DFT results

At the r2SCAN+rVV10 level, a lone Ti adatom on 3% biaxially compressed Pt(111) (remark: the program warned about an electronic state) shows a shortest interatomic distance to Pt at the equilibrium adsorption site (lowest in energy) of 2.32 Å, a z_ad − z_top(clean) at the lowest-energy site of 1.78 Å, a Bader partial charge at the energetically preferred site of 1.46 e, a magnitude of the adatom's Hirshfeld magnetic moment (spin only) at the lowest-energy site of 0.00 μB and an energy of the hcp hollow relative to the fcc hollow of -0.010 eV.